Calculated properties

crystal	space group	system	experiment	theory	remark	result
Ba2 Ge1 O6 Si1	P21	-	-	DFT-PBEsol	-	electron effective mass m* 0.43 m_e
Al1 Mg1 O4 Sc1	R3m	neutral point defect V_{O} (next to 1 Mg and 3 Sc), calculated in a cell of 28 atoms	-	DFT-PBEsol	-	average nearest-neighbor outward relaxation at the defect site -0.012 Å; largest displacement of a host atom 0.195 Å
Mg1 O6 Si2 Zn1	R3	neutral point defect V_{O} (next to 1 Mg and 2 Si), calculated in a cell of 40 atoms	-	DFT-PBEsol	-	average nearest-neighbor outward relaxation at the defect site -0.083 Å; largest displacement of a host atom 0.152 Å
VCoSi	Pnma	(100) surface, 5.9 Å film	-	WC	-	WF 4.7 eV
GeAsSe	Pnna	sheet, 3 layers	-	PBEsol+D3(BJ)	-	calculated Eg (direct) 1.617 eV
Al2 Co1 Ni1	Pmma	-	-	PET-OMat-S (machine-learned potential)	-	bulk modulus B 165 GPa
WSiC2	P63mc	In substituting for Si, 1 in 8	-	PET-OMAD-S (machine-learned potential)	-	ΔE_sub 2.6 eV
Ag5 Li2	C2/m	(100) surface, 14.6 Å thick film	-	DFT-PBE	-	average nearest-neighbor distance 2.806 Å; film thickness t from the outermost nuclear positions 13.51 Å; separation of the closest pair of atoms 2.749 Å
Al2 Ga1 In1 S6	Cm	-	-	DFT-PBEsol	-	a 15.69 Å; unit cell dimension b 3.675 Å; length of lattice vector c 7.069 Å; ρ_calc 3.603 g cm⁻³; average nearest-neighbor distance 2.311 Å; β (conventional cell) 102.9 deg
Li3PS4	Fmm2	Si substituting for P, under -0.75% of biaxial strain in the (110) plane (on the ordered crystal's own axes), 1 in 4	-	DFT-r2SCAN	-	net magnetic moment of the simulation cell (spin only) 0.934 μ_B; maximum site-projected spin moment 0.098 μ_B
D023 HfAl3	-	-	-	DFT (LDA)	-	V/N 16 Å³/atom
Mg3Zn5Te8	Pmm2	-	-	HSEsol	-	calculated widest band gap in the vicinity of the Fermi level 2.224 eV; calculated HOMO-LUMO energy gap ΔEHL 2.224 eV
Cu3N	Pm-3m	neutral Cu vacancy, 32-atom cell	-	DFT-PBEsol	-	calculated HOMO-LUMO energy gap ΔEHL 0.000 eV
La1 Si1	Cmcm	-	La1 Si1 (Pnma): formation enthalpy -130 kJ/mol (298 K)	SevenNet-l3i5 (machine-learned potential)	-	formation energy per atom -0.8 eV/atom
B3 N1 P2	Imm2	neutral point defect O_{i}, 30-atom simulation cell, with respect to the elemental phases	-	MACE-MPA-0 (machine-learned potential)	-	formation enthalpy -0.3 eV
C54 TiSi2	-	(010) surface, 6.2 Å thick film	-	DFT-PBE	-	near-Fermi-level density of states (DOS, window half-width ≈ 0.2 eV) 0.610 states/eV per atom
Hf4 S2 Se3 Te3	P3m1	-	-	PBE+D3(BJ)	-	a 3.744 Å; length of lattice vector c 24.89 Å
baddeleyite (ZrO2)	-	(001) surface, 10.6 Å thick film	ZrO2 (monoclinic, P21/c): mean surface energy 1.9 J/m² (surface enthalpy, derived from calorimetric data)	DFT-r2SCAN	doubtful: the cells may differ in a second way, such as a distortion that only some of them made, so their differences needn't come from the stated change	surface energy per unit area 1.6 J m⁻²
Bi2O2Se	I4/mmm	(101) surface, 7.4 Å film	-	MACE-MPA-0 (machine-learned potential)	-	surface energy per unit area 0.4 J m⁻²
Al2 In1	P-3m1	(10-10) surface, 15.9 Å thick film	-	DFT-PBE	-	WF 3.9 eV
La1 O2 Rb1	R-3m	(11-20) surface, 7.5 Å thick film	-	DFT-PBE	-	calculated bandgap 2.1 eV
C1 Ga2 O1	P3m1	(11-20) surface, 6.7 Å thick film	-	PBE+D3(BJ)	-	calculated bandgap 0.0 eV
As1 Zn1	Pbca	-	-	MACE-MPA-0 (machine-learned potential)	-	formation energy per atom -0.1 eV/atom
Ni1 S1 Sb1	P213	(001) surface, 11.7 Å thick film	-	DFT-r2SCAN	-	WF 4.8 eV